Simulation summary

r2SCAN meta-GGA gives V<sub>3</sub>Co<sub>2</sub>Rh<sub>3</sub> [Immm, orthorhombic] (remark: metallic, and in good metals electrons carry most of the heat) a bulk over shear modulus of 2.22, a longitudinal sound speed of 5.80 km/s, a transverse sound speed of 3.08 km/s, a mean sound speed of 3.44 km/s, a Debye temperature of 438 K and a minimum lattice thermal conductivity of 1.2 W/(m K).

r2SCAN meta-GGA gives VRu3Si2 [P4/mmm] (remark: metallic, and in good metals electrons carry most of the heat) a bulk over shear modulus of 2.16, a longitudinal sound speed of 7.03 km/s, a transverse sound speed of 3.76 km/s, a mean sound speed of 4.20 km/s, a Debye temperature of 536 K and a minimum lattice thermal conductivity of 1.5 W/(m K).